K<sub>2</sub>FeP<sub>2</sub>O<sub>6</sub> (C2/m, no. 12) was studied in r²SCAN+U shifted to the HSE06 gap, where its n<sub>∞</sub> equals 1.71, its electronic dielectric constant equals 2.92, its n at 589 nm equals 1.73, its double refraction at long wavelengths equals 0.008, its Δn(589 nm) equals 0.006 and its Abbe coefficient equals 50.

Within r²SCAN+rVV10 shifted to the HSE06 gap, K<sub>3</sub>Pb<sub>2</sub>TaS<sub>6</sub> (C2/m, no. 12) is found to have a n<sub>∞</sub> of 2.84, an electronic dielectric constant of 8.09, a n at 589 nm of 3.77, a double refraction at long wavelengths of 0.670, a Δn(589 nm) of 1.856 and a photon energy at which the direct absorption coefficient reaches 1 μm⁻¹ of 1.83 eV.

Within r²SCAN shifted to the HSE06 gap+SOC, K<sub>2</sub>UO<sub>2</sub>F<sub>4</sub> (C2/m, no. 12) is found to have a n<sub>∞</sub> of 1.57, an electronic dielectric constant of 2.48, a n at 589 nm of 1.59, a double refraction at long wavelengths of 0.170, a Δn(589 nm) of 0.176 and an Abbe coefficient of 60.

Ba3Tm4O9 (R32) was studied in r²SCAN shifted to the HSE06 gap, where its n<sub>∞</sub> equals 1.93, its electronic dielectric constant equals 3.74, its n at 589 nm equals 1.97, its double refraction at long wavelengths equals 0.033, its Δn(589 nm) equals 0.038 and its Abbe coefficient equals 38.

ZnMn<sub>2</sub>(PO<sub>4</sub>)<sub>2</sub> (C2/c, no. 15) was studied in r²SCAN+U shifted to the HSE06 gap, where its n<sub>∞</sub> equals 1.72, its electronic dielectric constant equals 2.96, its n at 589 nm equals 1.74, its double refraction at long wavelengths equals 0.006, its Δn(589 nm) equals 0.006 and its Abbe coefficient equals 58.

Within r²SCAN+rVV10 shifted to the HSE06 gap, C<sub>5</sub>H<sub>6</sub>CoO<sub>4</sub> (P2/c, no. 13) is found to have a n<sub>∞</sub> of 1.61, an electronic dielectric constant of 2.58, a n at 589 nm of 1.62, a double refraction at long wavelengths of 0.091, a Δn(589 nm) of 0.096 and an Abbe coefficient of 61.

C<sub>19</sub>H<sub>20</sub>INO<sub>3</sub> (P1, no. 1) was studied in r²SCAN+rVV10 shifted to the HSE06 gap, where its n<sub>∞</sub> equals 2.06, its electronic dielectric constant equals 4.23, its double refraction at long wavelengths equals 0.946, its Δn(589 nm) equals 1.884, its photon energy at which the direct absorption coefficient reaches 1 μm⁻¹ equals 2.01 eV and its calculated E<sub>onset</sub> − E<sub>g</sub> equals 0.00 eV.

Within r²SCAN shifted to the HSE06 gap, 2H-copper indium oxide is found to have a n<sub>∞</sub> of 2.07, an electronic dielectric constant of 4.29, a n at 589 nm of 2.15, a double refraction at long wavelengths of 0.157, a Δn(589 nm) of 0.195 and a photon energy at which the direct absorption coefficient reaches 1 μm⁻¹ of 3.14 eV.

Within r²SCAN+rVV10 shifted to the HSE06 gap, SrCaPo<sub>2</sub> (R-3m, no. 166) is found to have a n<sub>∞</sub> of 2.60, an electronic dielectric constant of 6.78, a n at 589 nm of 2.93, a double refraction at long wavelengths of 0.004, a Δn(589 nm) of 0.009 and a photon energy at which the direct absorption coefficient reaches 1 μm⁻¹ of 2.47 eV.

K<sub>2</sub>Er<sub>2</sub>HfSe<sub>6</sub> (C2/m, no. 12) was studied in r²SCAN+rVV10 shifted to the HSE06 gap, where its n<sub>∞</sub> equals 2.37, its electronic dielectric constant equals 5.63, its n at 589 nm equals 2.57, its double refraction at long wavelengths equals 0.210, its Δn(589 nm) equals 0.316 and its photon energy at which the direct absorption coefficient reaches 1 μm⁻¹ equals 3.16 eV.

RbBi<sub>2</sub>(SeO<sub>3</sub>)F<sub>5</sub> (P2<sub>1</sub>/c, no. 14) was studied in r²SCAN shifted to the HSE06 gap+SOC, where its n<sub>∞</sub> equals 1.90, its electronic dielectric constant equals 3.60, its n at 589 nm equals 1.95, its double refraction at long wavelengths equals 0.076, its Δn(589 nm) equals 0.081 and its Abbe coefficient equals 23.

Within r²SCAN+rVV10 shifted to the HSE06 gap, C<sub>9</sub>H<sub>11</sub>N<sub>3</sub>O<sub>2</sub> (P-1, no. 2) is found to have a n<sub>∞</sub> of 1.70, an electronic dielectric constant of 2.89, a n at 589 nm of 1.73, a double refraction at long wavelengths of 0.325, a Δn(589 nm) of 0.372 and an Abbe coefficient of 28.

Within r²SCAN+U shifted to the HSE06 gap, MnNbVO<sub>6</sub> (P2<sub>1</sub>/m, no. 11) is found to have a n<sub>∞</sub> of 2.29, an electronic dielectric constant of 5.24, a n at 589 nm of 2.44, a double refraction at long wavelengths of 0.212, a Δn(589 nm) of 0.266 and a photon energy at which the direct absorption coefficient reaches 1 μm⁻¹ of 2.46 eV.

KSb<sub>2</sub>Se<sub>4</sub> (P-1, no. 2) was studied in r²SCAN+rVV10 shifted to the HSE06 gap, where its n<sub>∞</sub> equals 3.14, its electronic dielectric constant equals 9.85, its n at 589 nm equals 4.09, its double refraction at long wavelengths equals 0.504, its Δn(589 nm) equals 1.097 and its photon energy at which the direct absorption coefficient reaches 1 μm⁻¹ equals 2.01 eV.

Within r²SCAN+U shifted to the HSE06 gap, monoclinic Ba1 In1 O6 Sr1 W1 (C2/c) is found to have a n<sub>∞</sub> of 2.13, an electronic dielectric constant of 4.52, a n at 589 nm of 2.19, a double refraction at long wavelengths of 0.061, a Δn(589 nm) of 0.064 and a photon energy at which the direct absorption coefficient reaches 1 μm⁻¹ of 3.02 eV.

Fe2P2O7·2H2O (P21/c) was studied in r²SCAN+U shifted to the HSE06 gap, where its n<sub>∞</sub> equals 1.65, its electronic dielectric constant equals 2.73, its n at 589 nm equals 1.67, its double refraction at long wavelengths equals 0.016, its Δn(589 nm) equals 0.016 and its Abbe coefficient equals 60.

Within r²SCAN shifted to the HSE06 gap, Ag2ZrTeO6 (Fm-3m) is found to have a n<sub>∞</sub> of 2.06, an electronic dielectric constant of 4.23, a n at 589 nm of 2.10, an Abbe coefficient of 34, a photon energy at which the direct absorption coefficient reaches 1 μm⁻¹ of 4.60 eV and a calculated E<sub>onset</sub> − E<sub>g</sub> of 1.21 eV.

Within r²SCAN shifted to the HSE06 gap, CuInAl4S8 (R3m) is found to have a n<sub>∞</sub> of 2.47, an electronic dielectric constant of 6.10, a n at 589 nm of 2.61, a double refraction at long wavelengths of 0.016, a Δn(589 nm) of 0.015 and a photon energy at which the direct absorption coefficient reaches 1 μm⁻¹ of 2.39 eV.

Within r²SCAN shifted to the HSE06 gap, Bi<sub>7</sub>Nb<sub>3</sub>O<sub>18</sub> (P1, no. 1) is found to have a n<sub>∞</sub> of 2.36, an electronic dielectric constant of 5.59, a n at 589 nm of 2.46, a double refraction at long wavelengths of 0.073, a Δn(589 nm) of 0.080 and an Abbe coefficient of 19.

Within r²SCAN+rVV10 shifted to the HSE06 gap, CuAuBr<sub>4</sub> (C2/c, no. 15) is found to have a n<sub>∞</sub> of 2.97, an electronic dielectric constant of 8.79, a n at 589 nm of 1.63, a double refraction at long wavelengths of 0.985, a Δn(589 nm) of 1.193 and a photon energy at which the direct absorption coefficient reaches 1 μm⁻¹ of 0.98 eV.

Within r²SCAN+rVV10 shifted to the HSE06 gap, Cs<sub>3</sub>Al<sub>2</sub>P<sub>3</sub> (P2<sub>1</sub>/m, no. 11) is found to have a n<sub>∞</sub> of 2.50, an electronic dielectric constant of 6.25, a n at 589 nm of 2.77, a double refraction at long wavelengths of 0.106, a Δn(589 nm) of 0.173 and a photon energy at which the direct absorption coefficient reaches 1 μm⁻¹ of 2.26 eV.

Within r²SCAN shifted to the HSE06 gap, Fr2NiH6 (Fm-3m) is found to have a n<sub>∞</sub> of 1.75, an electronic dielectric constant of 3.07, a n at 589 nm of 1.80, an Abbe coefficient of 22, a photon energy at which the direct absorption coefficient reaches 1 μm⁻¹ of 4.52 eV and a calculated E<sub>onset</sub> − E<sub>g</sub> of 0.03 eV.

Within r²SCAN+rVV10 shifted to the HSE06 gap, C<sub>12</sub>H<sub>12</sub>N<sub>4</sub>O<sub>2</sub>S (P-1, no. 2) is found to have a n<sub>∞</sub> of 1.94, an electronic dielectric constant of 3.76, a n at 589 nm of 2.07, a double refraction at long wavelengths of 0.601, a Δn(589 nm) of 0.764 and an Abbe coefficient of 7.5.

Within r²SCAN+rVV10 shifted to the HSE06 gap, LiAuI2 (R-3m) is found to have a n<sub>∞</sub> of 2.09, an electronic dielectric constant of 4.36, a n at 589 nm of 2.17, a double refraction at long wavelengths of 0.449, a Δn(589 nm) of 0.513 and an Abbe coefficient of 19.